Simulation summary

The etch step (*Si)2SiF2 → the surface without it + SiF2(g) (SiF2 leaving; once the site has reacted with 1 HF) on Si(111) with one H on each top Si atom (in-plane supercell area: 1.15 nm2) was studied in r2SCAN+rVV10 (remark: this method missed its lab check on desorption), where its energy change of reaction through to fully separated products equals 3.26 eV.

Within HSE06, an oxygen–hafnium divacancy (Va<sub>O</sub>–Va<sub>Hf</sub>) in tetragonal hafnium silicate (HfSiO<sub>4</sub>) (space group I4<sub>1</sub>/amd, #141) (charge -3, spin 1/2, about Cs symmetry, nucleus: O with 1 Si at 1.63 Å and 2 Hf at 2.19 to 2.28 Å, 1.63 Å from the atom with the most spin) is found to have a ¹⁷O A-tensor eigenvalue of smallest magnitude of -63.4 MHz, an oxygen-17 hyperfine interaction tensor eigenvalue with the middle absolute value of -65.3 MHz, a ¹⁷O HFC principal value A<sub>ii</sub> (greatest in magnitude) of -109 MHz and an A<sub>iso</sub>^core(¹⁷O) of 10.4 MHz.